First-principles data

α-cristobalite SiO<sub>2</sub>(101) surface with 4.9 single silanol groups per nm², band of the O-C stretch of CH3 bonded to O (mixed with the Hf-O stretch of O bonded to C and Hf; the higher in wavenumber of 2 such; one mode per cell) at the reacting site after the step O-Hf(OMe)3* + H2S → O-Hf(OMe)2(SH)* + MeOH (earlier: Hf(OMe)4 monomer binds at O-H and loses OMe as MeOH), simulation cell of 1.6 nm² by r2SCAN+rVV10 (remark: not checked against measurements; the product may have lower forms) => IR intensity per cell from the dynamic dipole normal to the surface 72 km/mol
H-passivated Si(100)-2×1 surface made up of H–Si–Si–H dimers, band of the symmetric C-H stretch of CH3 bonded to C (one mode per cell) at the reacting site after the step Si-H* + Si(nPr)Cl3 → Si-Si(nPr)Cl2* + HCl, simulation cell of 1.2 nm² by DFT-PBEsol (remark: not checked against measurements; the product may have lower forms) => IR intensity per cell from the dynamic dipole normal to the surface 6.1 km/mol
β-Si<sub>3</sub>N<sub>4</sub>(0001) surface terminated with 6.0 NH<sub>2</sub> and 6.0 NH per nm², band of the bend of SiH bonded to two Cl and N (mixed with the bend of NH bonded to two Si; the higher in wavenumber of 2 such; one mode per cell) at the reacting site after the step N-H* + SiHCl3 → N-SiHCl2* + HCl, simulation cell of 1.5 nm² by r2SCAN+rVV10 (remark: not checked against measurements; the product may have lower forms) => IR intensity per cell from the dynamic dipole normal to the surface 27 km/mol